Calculated properties

Within DFT-PBEsol, trigonal TiNbB2Cl2 [#156] is found to have a volumetric mass density of 4.48 g/cm^3 and a Fermi-level density of states of 0.32 per eV per atom. Within DFT (r2SCAN), orthorhombic LiCl3 [#62] is found to have a ΔHf of -1.03 eV atom⁻¹. Co2SbAs [P-6m2] was studied in DFT (r2SCAN), where its ΔHf equals -0.05 eV atom⁻¹. orthorhombic CsBr2Cl [#31] was studied in hybrid DFT (HSE06), where its computed smallest direct gap equals 3.55 eV. tetragonal Cu2MoTe4 [#121] was studied in r²SCAN+rVV10, where its computed band gap equals 0.49 eV. ZnWO4 [P2/c] (temperature: 300) was studied in Boltzmann equation in PET-MAD, on a structure that the potential relaxed and DFT didn't, where its relative coherence contribution to the lattice thermal conductivity at room temperature (BTE, machine-learned potential) equals 11 %, its four-phonon scattering fraction for heat-carrying phonons at room temperature (BTE, MLIP) equals 8 % and its phonon mean free path at which the normalized cumulative κL reaches 0.5 (BTE with an MLFF, T = 300 K) equals 8.2 nm. Within hybrid DFT (HSE06), alpha-PbO2-type CaCl2 is found to have a computed smallest direct gap of 7.17 eV. Experimentally, CaCl2 (Pnnm) has a band gap of 10.5 eV (single crystal, XPS and quantum yield). rhombohedral CaSnTe2 [#166] was studied in r²SCAN+rVV10, where its static relative permittivity equals 37.6. monoclinic Th3O4Br4 [#12] was studied in r²SCAN, of the electrons alone, at long wavelengths, where its n equals 1.909 and its birefringence Δn equals 0.104. AlNbV2O9 [C2/m] was studied in r²SCAN, of the electrons alone, at long wavelengths, where its n equals 2.294 and its birefringence Δn equals 0.232. monoclinic Mg3Co2O6 [#12] was studied in DFT (r2SCAN), where its atomic volume equals 9.1 Å³/atom. Within r²SCAN+rVV10, for the best-conducting or the mean polarisation, orthorhombic Zr2TiBeN [#63] is found to have a ħω_p of the lowest plasmon (most conductive polarisation or polarisation average) of 16.66 eV.